Calculations on the (001) surface of Ca₃InN₃ [Cmcm] (12.5 Å slab) with HISS yield a calculated minimum vertical band gap of 1.522 eV. With HISS, we obtain for CdHg₂Te₃ [Cc] a calculated minimum vertical band gap of 0.722 eV. Calculations on the (001) surface of Rb₂Te₅ [C2/m] (5.1 Å slab) with evGW0@r2SCAN yield a calculated minimum vertical band gap of 2.423 eV. With PBEsol+D3(BJ), we obtain for SrH₄N₂ [I4₁/amd] a calculated minimum vertical band gap of 2.452 eV. Calculations on the (112̄0) surface of MgPb₃S₄ [R3̄m] (4.0 Å slab) with HSE06 yield a calculated minimum vertical band gap of 3.159 eV. Calculations on the (001) surface of LiInSi₂O₆ [C2/c] (5.1 Å slab) with PBEsol yield a calculated minimum vertical band gap of 1.359 eV. With TASK, we obtain for thallium aluminum molybdate [P3̄m1] a calculated minimum vertical band gap of 4.792 eV. Calculations on the (100) surface of FrLiZnPo₂ [I4̄m2] (4.6 Å slab) with HSE06 yield a calculated minimum vertical band gap of 1.972 eV. With HSE06+D3, we obtain for a sheet of NiO2 [R-3m] (1 layer) a calculated minimum vertical band gap of 3.292 eV and a reciprocal of the direction-averaged inverse hole effective mass of 1.566 m0. Calculations on the (100) surface of CdHg₄SeTe₄ [Imm2] (9.1 Å slab) with r2SCAN yield a calculated minimum vertical band gap of 0.861 eV. Calculations on a sheet of Ga6Se5S [Cm] (1 layer) with r2SCAN+D3(BJ) yield a calculated minimum vertical band gap of 2.631 eV. With HSE06, we obtain for the (100) surface of Cs₂CuAuCl₂Br₄ [I4/mmm] (3.7 Å slab) a calculated minimum vertical band gap of 1.543 eV.